With LAK on r²SCAN geometries, we obtain for an In atom (neighbours O at 2.08, 2.10, 2.13, 2.14 and 2.25 Å; nearest metal In at 3.24 Å; 2.37 Å from the defect) at an O vacancy (charge +1; the missing O was bonded to 1 In, 2 Ga and 1 Zn; nearest metals Ga at 2.0 Å, In at 2.4 Å, Ga at 2.5 Å, Ga at 2.8 Å and Zn at 2.9 Å) in a-InGaZnO4 (remark: a learned potential made the glass; it may ionize in a larger cell; this form is never the stable one in HSE06) a net s spin on the atom (in its PAW sphere) of 0.002 electrons, a net p spin on the atom (in its PAW sphere) of 0.003 electrons and a net d spin on the atom (in its PAW sphere) of 0.005 electrons.